DFT results

| Compound | Symmetry | Case | Theory | Remark | Result | measured |
|---|---|---|---|---|---|---|
| Al4Ga3InN8 | Pm | neutral Ga_Al center (site 1 of 4), simulation box of 32 atoms | GGA-PBEsol | - | mean radial displacement of the defect's first coordination shell (positive outward) 0.042 Å; greatest distance moved by any host atom 0.048 Å | - |
| ordered PdGe0.5Si0.5(100) | Pmn21 | slab thickness = 7.0 Å | LDA | doubtful: it includes the strain energy of another functional's geometry | E_surf 1.53 J m⁻² | - |
| rutile-type iridium oxide(001) | - | slab thickness = 4.8 Å | GGA-PBE | - | mean distance to the closest neighbouring atom 1.922 Å; film thickness t from the outermost nuclear positions 3.115 Å; minimum interatomic distance 1.894 Å | - |
| WMoSe3Te | P3m1 | - | LDA | - | calculated largest spacing between adjacent energy levels near the Fermi level 0.584 eV; calculated highest occupied to lowest unoccupied eigenvalue gap 0.584 eV | - |
| CdMgSe4Zn2 | P-42m | - | PBEsol+D3(BJ) | - | hole effective mass (harmonic mean over directions) 0.256 m_e | - |
| AlAsGaN(11-20) | P3m1 | slab thickness = 10.8 Å | GGA-PBE | - | mean distance to the closest neighbouring atom 2.029 Å; film thickness t from the outermost nuclear positions 10.32 Å; minimum interatomic distance 1.816 Å | - |
| lanthanum copper oxytelluride | P4/nmm | - | GGA-PBEsol | - | volume per atom 19.6 Å3/atom | - |
| Lu4S5O | C2 | (100) surface, 4.9 Å film | HSE06+D3(BJ) | - | electron affinity (EA) 2.75 eV | - |
| silver | Fm-3m | - | EAM (force field) | - | longitudinal acoustic velocity (polycrystalline average) 3.705 km/s; transverse acoustic velocity vT in polycrystalline form 1.683 km/s; Debye temperature ΘD from the average sound velocity 219.3 K | longitudinal speed of sound = 3.65 km/s (isotropic), transverse speed of sound = 1.59 km/s (293 K, isotropic solid), Debye temperature = 225 K (bulk) |
| AgAl2Cu(11-20) | R3m | slab thickness = 7.2 Å | MACE-MPA-0 (machine-learned potential) | - | E_surf 0.95 J m⁻² | - |
| Ba2O6SnZr | Fm-3m | neutral V_Sn center, relative to the pure elements, supercell of 40 atoms | LAK | doubtful: it includes the strain energy of another functional's geometry | defect formation energy 12.09 eV | - |
| LiScS2 | R-3m | (11-20) surface, 7.4 Å film | HSE | - | calculated energy band gap 3.09 eV | - |